strontium oxide (SrO) (space group R3m) by r²SCANh -> computed energy band gap 4.35 eV [experimental value: SrO (Fm-3m): band gap = 6.0 eV]
lithium aluminum tin selenide (LiAlSnSe$_4$) (space group I$\bar{4}$), (101) surface by r2SCAN meta-GGA (remark: may be polar) -> surface formation energy 0.50 J/m^2
Y6RhO12 (space group R-3) by r2SCAN meta-GGA -> compression modulus 153 GPa
Ca$_4$TiSi$_4$O$_{14}$·5H$_2$O (space group P1) by HSE06 hybrid DFT -> computed smallest direct band-gap energy E$_g$,dir 4.12 eV
cubic Na$_3$SbSe$_4$ by G0W0 from r²SCAN (with r²SCAN's spin-orbit coupling added) -> computed spin-orbit-corrected G0W0 minimum direct gap 2.48 eV, computed difference between the direct and fundamental band gaps (G0W0+SOC) 0.00 eV
scandium chromium molybdenum nitride (Sc$_2$CrMoN$_5$) (space group C2/m) by r2SCAN meta-GGA -> density 4.95 g/cc, formation energy with respect to competing phases 116 meV/atom, E$_{coh}$ 5.78 eV per atom, DOS at E$_F$ 0.05 per eV per atom
Cu5CoSc6O13 (space group Amm2) by r²SCAN+U -> density 4.56 g/cc, formation energy with respect to competing phases 39 meV/atom
Mn-Co-Ir compound MnCo$_2$Ir (space group P4/mmm) by r2SCAN meta-GGA -> largest atomic magnetic moment 3.67 μ_B, absolute DOS spin polarization at E$_F$ 52 %, ferromagnetic stabilization energy relative to the lowest competing magnetic order 138 meV per magnetic atom
Hf-Ti-Co-Pd compound Hf$_3$Ti$_2$Co$_2$Pd$_{13}$ (space group P4/mmm) by DFT (PBEsol) -> rigidity modulus 103 GPa, elastic modulus (E) 265 GPa
silver boride (Ag$_3$B$_2$) (space group P$\bar{3}$) by r2SCAN meta-GGA -> density 8.63 g/cc, formation energy with respect to competing phases 130 meV/atom, E$_{coh}$ 4.07 eV per atom, DOS at E$_F$ 0.19 per eV per atom
titanium ruthenium oxide (Ti$_2$RuO$_6$) (space group Cmmm) by r²SCAN+U -> density 5.14 g/cc, formation energy with respect to competing phases 31 meV/atom, DOS at E$_F$ 0.19 per eV per atom
VSbP (space group Pmma) by r²SCAN+rVV10 -> volume 19.4 Å³/atom
Si$_2$OI$_6$ (space group R$\bar{3}$) by r2SCAN meta-GGA -> volume 48.1 Å³/atom
rhodium vanadium oxide (RhVO$_4$) (space group Pnc2) by r2SCAN meta-GGA -> volume 10.0 Å³/atom
nickel gold sulfide (NiAuS$_2$) (space group R$\bar{3}$m) by r2SCAN meta-GGA -> volume 17.6 Å³/atom
tantalum beryllium boride (TaBeB) (space group P$\bar{6}$2m) by r2SCAN meta-GGA -> rigidity modulus 154 GPa, elastic modulus (E) 380 GPa